DFT results

When a neutral oxygen vacancy in monoclinic InGaO3 is calculated with r²SCAN, the net moment change per monovacancy (ΔM_vac) is 0.00 μ_B.

We ran r²SCAN on a neutral oxygen vacancy in DyInO3 (space group #185) (remark: 4f moments left out) and found that its net moment change per monovacancy (ΔM_vac) is 0.00 μ_B.

When a neutral silicon vacancy in Gd3Si2O8Br (space group #46) is calculated with r²SCAN, the net moment change per monovacancy (ΔM_vac) is 0.00 μ_B.

We ran r²SCAN on a neutral oxygen vacancy in BiNb2O6 (space group #12) and found that its net moment change per monovacancy (ΔM_vac) is 1.93 μ_B.

When a neutral nitrogen vacancy in Zr4In2N (space group #141) is calculated with r²SCAN, the net moment change per monovacancy (ΔM_vac) is 0.00 μ_B.

When a neutral C vacancy in ThHfNb2C4 (space group P2/m) is calculated with r²SCAN, the net moment change per monovacancy (ΔM_vac) is 0.00 μ_B.

We ran r²SCAN+rVV10 on a neutral tellurium vacancy in Rb2HgSnTe4 (space group #121) and found that its net moment change per monovacancy (ΔM_vac) is 0.00 μ_B.

When a neutral oxygen vacancy in calcite-type InBO3 is calculated with r²SCAN, the net moment change per monovacancy (ΔM_vac) is 0.00 μ_B.

When a neutral nitrogen vacancy in Sc2Zr4N3 (space group #136) is calculated with r²SCAN, the net moment change per monovacancy (ΔM_vac) is 0.00 μ_B.

We ran r²SCAN+rVV10 on a neutral Se vacancy in Cs2Bi4Se7 (space group P21/m) and found that its net moment change per monovacancy (ΔM_vac) is 0.00 μ_B.

We ran r²SCAN on a neutral chromium vacancy in Cr8Rh (space group #139) and found that its net moment change per monovacancy (ΔM_vac) is 3.87 μ_B.

When a neutral copper vacancy in Ca2CuAg (space group #38) is calculated with r²SCAN, the net moment change per monovacancy (ΔM_vac) is 0.00 μ_B.

We ran r²SCAN+U on a neutral oxygen vacancy in CaNiP2O7 (space group #2) and found that its net moment change per monovacancy (ΔM_vac) is 0.00 μ_B.

We ran r²SCAN on a neutral N vacancy in Ga4AlN5 (space group I-4m2) and found that its net moment change per monovacancy (ΔM_vac) is 1 μ_B.

We ran r²SCAN+rVV10 on a neutral silver vacancy in AgHg2InTe4 (space group #121) and found that its net moment change per monovacancy (ΔM_vac) is 0.00 μ_B.

When a neutral oxygen vacancy in Cs2MgSiO4 (space group #36) is calculated with r²SCAN+U, the net moment change per monovacancy (ΔM_vac) is 0.00 μ_B.

We ran r²SCAN on a neutral palladium vacancy in YTi2Pd9 (space group #123) and found that its net moment change per monovacancy (ΔM_vac) is 0.00 μ_B.

We ran r²SCAN on a neutral nitrogen vacancy in CrHf4N5 (space group #166) and found that its net moment change per monovacancy (ΔM_vac) is 1.29 μ_B.

When a neutral Cr vacancy in Cr2SiO4 (space group Fddd) is calculated with r²SCAN, the net moment change per monovacancy (ΔM_vac) is 4 μ_B.

We ran r²SCAN on a neutral carbon vacancy in V2ZnC (space group #194) and found that its net moment change per monovacancy (ΔM_vac) is 0.00 μ_B.

When a neutral Ir vacancy in RuIr2 (space group Immm) is calculated with r²SCAN, the net moment change per monovacancy (ΔM_vac) is 0.00 μ_B.

We ran r²SCAN+rVV10 on a neutral tellurium vacancy in Bi3AsTe2 (space group #15) and found that its net moment change per monovacancy (ΔM_vac) is 0.00 μ_B.

When a neutral copper vacancy in CuIn3Sb2Te2 (space group #115) is calculated with r²SCAN, the net moment change per monovacancy (ΔM_vac) is 0.00 μ_B.

When a neutral nitrogen vacancy in Mn3InN (space group #221) is calculated with GGA-PBEsol, the net moment change per monovacancy (ΔM_vac) is 0.01 μ_B.